Calculated properties

Task: estimate the r2SCAN+rVV10 result for MoO2Cl2 adsorbed on a full inhibitor layer of butanal (bound by butanal → C4H7O* + ½ H2; 5.9 per nm²) on Mo (110), bare (1.54 nm² surface unit cell) (remark: it binds more strongly between the inhibitors; the adsorbed precursor is ionized, so this holds only at about one per cell).
Answer: shortest distance from the molecule's Mo to an inhibitor's C 3.68 Å, height of the precursor's Mo above the undisturbed layer's top heavy atom 1.3 Å and net Bader charge of the adsorbed molecule -0.43 e

Q: What does scalar-relativistic MP2 give for an isolated pair of neutral Li and Rh atoms (lowest electronic state found, classical scattering by the repulsive part of the potential, by centre-of-mass energy) (remark: not checked against measurements)?
A: The momentum-transfer cross section (at 100 eV) is 1.86 Å², the momentum-transfer cross section (at 300 eV) is 1.00 Å², the momentum-transfer cross section (at 1000 eV) is 0.444 Å² and the momentum-transfer cross section (at 3000 eV) is 0.175 Å².